Calculated properties

Crystal & Symmetry & Case & Theory & Result \\
\hline
1.55 µm Al₃GaSb₄ film with a doping density of 1 × 10^15 cm^-3 & - & - & golden-rule ionisation rates on PBE orbitals with energies matched to HSE06 & electrons' ionisation threshold 2.88 eV \\
MoCoP & Pnma, orthorhombic & (111) surface plane & r2SCAN & work function 4.37 eV \\
BaPt & Cmcm & - & r2SCAN & magnetic moment 0.00 μB per atom \\
Ti₅Si₃ & P6₃/mcm, hexagonal & (0001) surface plane & r2SCAN & surface energy 2.15 J/m² \\
perovskite BaZrS3 & Pnma & - & r2SCAN+rVV10 & magnetic moment 0.00 μB per atom \\
YMg2Si2 & P4/mmm & - & LDA & magnetic moment 0.00 μB per atom \\
ScPdAu₂ & I4/mmm, tetragonal & (112) surface plane & RPBE & adsorption energy of C by RPBE 3.96 eV; adsorption energy of CH3 by RPBE 1.13 eV; adsorption energy of C less that of CH3 by RPBE 2.83 eV \\
Ba₃AlSnF₅ & R3̄m, rhombohedral & - & LDA & formation energy -3.14 eV per atom \\